{"compound": "amorphous InGaZnO4 of low density (5.53 g/cm³)", "system": "In atom (neighbours O at 2.11, 2.12, 2.13 and 2.26 Å; nearest metal In at 3.05 Å; 2.15 Å from the defect) with the most spin in its sphere at an O vacancy (charge +1; the missing O was bonded to 2 In and 1 Ga; nearest metals In at 1.9 Å, In at 2.2 Å, Ga at 2.9 Å, Ga at 3.2 Å and Zn at 3.2 Å)", "method": "LAK on r²SCAN geometries", "remark": "not checked against measurements; a learned potential made the glass; the isotropic part lacks core polarization; this form is never the stable one in HSE06", "isotropic ¹¹⁵In hyperfine coupling [MHz]": 2474, "principal ¹¹⁵In hyperfine value (smallest in size) [MHz]": 2401, "principal ¹¹⁵In hyperfine value (middle in size) [MHz]": 2405, "principal ¹¹⁵In hyperfine value (largest in size) [MHz]": 2615}